r2SCAN predicts that LaMg11Rh (space group C2/m) has an electric field gradient (EFG) Vzz at lanthanum nuclei of -5.80 ×10²¹ V/m², an asymmetry parameter η of the La EFG tensor of 0.92, an absolute value of the nuclear quadrupole coupling constant of lanthanum of 28.9 MHz, a highest nuclear quadrupole resonance frequency of lanthanum of 5.63 MHz, an electric field gradient (EFG) Vzz at rhodium nuclei of -2.58 ×10²¹ V/m² and an asymmetry parameter η of the Rh EFG tensor of 0.21.
r2SCAN+U predicts that Fe2O(PO4) (space group Pnma) has a 3d-projected electron count per Fe site in the occupied bands of 5.9, a band center ε_3d − E_VBM of occupied Fe states of -4.95 eV, a 3p-projected electron count per P site in the occupied bands of 1.0, a band center ε_3p − E_VBM of occupied P states of -6.92 eV, a 2p-projected electron count per O site in the occupied bands of 5.1 and a band center ε_2p − E_VBM of occupied O states of -4.50 eV.